Within DFT-r2SCAN, an O atom (bonded to 1 In and 2 Ga; 3.01 Å from the defect) at an O vacancy holding two H (charge +2; as one H on metal and a hydroxyl; the missing O was bonded to 1 In, 1 Ga and 1 Zn; nearest metals Ga at 1.8 Å, In at 2.1 Å, Zn at 2.6 Å, Ga at 3.1 Å and Zn at 3.8 Å) in underdense amorphous InGaZnO4 of density 4.75 g/cm³ (remark: such values missed their lab check; a learned potential made the glass) is found to have a ¹⁷O C_Q of 4.94 MHz and an electric field gradient asymmetry parameter of 0.24.